Y3Rb2BO4N2 in #166
functional: DFT (r2SCAN)
tensile modulus: 113 GPa

Gd2YMg2Si3O11N in I-4
functional: DFT (r2SCAN)
tensile modulus: 236 GPa

Al2Cd15Ca2Si6O32 in #2
functional: DFT (r2SCAN)
tensile modulus: 104 GPa

Mg16Ca7LiF48 in #1
functional: DFT (r2SCAN)
tensile modulus: 82 GPa

Al13Ga8Mg2Sr8Li8SiN31 in #1
functional: DFT (r2SCAN)
tensile modulus: 203 GPa

Nb3In4O6 in #187
functional: r2SCAN+rVV10
tensile modulus: 155 GPa

Mg11YCa2Sr3LiN12 in #8
functional: DFT (r2SCAN)
tensile modulus: 195 GPa

Hg2Ag5CuPd8 in #123
functional: DFT (r2SCAN)
tensile modulus: 104 GPa

Mg3Zn12AlOF31 in Cm
functional: r2SCAN+rVV10
tensile modulus: 106 GPa

Al22Zn7O40 in #1
functional: DFT (r2SCAN)
tensile modulus: 277 GPa

Sc7LuLa8SbAsSe12S8Br2 in #1
functional: DFT (r2SCAN)
tensile modulus: 87 GPa

TiTa6V12WS38 in P1
functional: DFT (r2SCAN)
tensile modulus: 70 GPa